Computed values

Q: What does PET-OMat-S (machine-learned potential) give for V5Co (space group Cmmm)?
A: The volume is 13 Å³ per atom.

Q: What does r²SCAN+rVV10 give for the ZnVO₃(001) surface (space group P1̄, #2) (10.0 Å thin film)?
A: The largest spin moment on one atom is 0.802 μB.

Q: What does DFT-HSE06 give for silicon at the germanium position (Si_Ge) in wurtzite-stannite Cu₂HgGeS₄ (on 1 of 4 sublattice sites) (remark: doubtful: the cell isn't fully relaxed)?
A: The computed widest gap near the Fermi level is 1.355 eV and the computed gap between filled and empty levels is 1.355 eV.
When undoped Cu2HgGeS4 (high-temperature orthorhombic, Pmn21) is measured, the band gap is 1.6 eV.

Task: estimate the PET-OMat-S (machine-learned potential) result for a neutral Co vacancy in TiRuCoGe (space group F-43m) (32-atom cell, from the pure elements).
Answer: defect formation energy 0.5 eV

Task: estimate the DFT-r2SCAN result for the Hf₅C₄N(110) surface (space group I4/m, #87) (10.3 Å thin film) (remark: doubtful).
Answer: work function 3.4 eV

Task: estimate the r²SCAN-L result for the ordered Mg₀.₅Zn₀.₅Sc(110) surface (space group P4mm, #99) (6.6 Å thin film).
Answer: work function 3.2 eV

Q: What does HSE06+D3(BJ) give for a two-dimensional (2D) nanosheet of HfTaSnSe₆ (space group Cm, #8) (2L)?
A: The computed band gap is 0.0 eV.

Task: estimate the DFT-HSE06 result for HfZrCN (space group P4mm, #99).
Answer: density of states within about 0.4 eV of the Fermi level 0.196 states/eV per atom

Q: What does DFT-HSE06 give for zirconium at the lanthanum position (Zr_La) in LiLa₂O₃H (space group Immm, #71) (with 25% zirconium)?
A: The computed widest gap near the Fermi level is 3.069 eV and the computed gap between filled and empty levels is 0.000 eV.

Task: estimate the DFT-r2SCAN result for neutral silicon on the nickel site (Si_Ni) in Pt₅Ni₂Si (space group Pbam, #55) (32-atom supercell).
Answer: mean outward shift of the defect site's first shell of neighbours -0.001 Å and largest shift of a host atom 0.312 Å

Q: What does DFT-r2SCAN give for the neutral helium interstitial (Heᵢ) in Ir₂B₃ (space group P6₃/mmc, #194) (supercell of 70 atoms, under iridium-rich conditions) (remark: doubtful: the cells may differ in a second way, such as a distortion that only some of them made, so their differences needn't come from the stated change)?
A: The defect formation energy is 3.2 eV.

Task: estimate the HSE03 result for W (space group Pm-3n).
Answer: density of states within about 0.4 eV of the Fermi level 0.321 states/eV per atom

Q: What does r²SCAN+SOC give for the AuCu3-type USn₃(111) surface (7.9 Å thin film) (remark: not the ground state)?
A: The largest spin moment on one atom is 2.393 μB and the largest orbital moment on one atom, in size is 1.403 μB.

Q: What does DFT-r2SCAN give for Li3Zn5Ag6 (space group Amm2)?
A: The volume is 15 Å³ per atom.

Task: estimate the HSE06+D3 result for sodium at the lithium position (Na_Li) in LiH₃NI (space group P2₁, #4) (on 1 of 12 sublattice sites).
Answer: computed widest gap near the Fermi level 5.165 eV and computed gap between filled and empty levels 5.165 eV

Task: estimate the DFT-PBEsol result for neutral silicon on the germanium site (Si_Ge) in ordered Ge₀.₂₅Si₀.₇₅ (space group Cmcm, #63) (biaxial ε_∥ = +2.4% on (010), 32 atoms/cell).
Answer: mean outward shift of the defect site's first shell of neighbours -0.037 Å and largest shift of a host atom 0.039 Å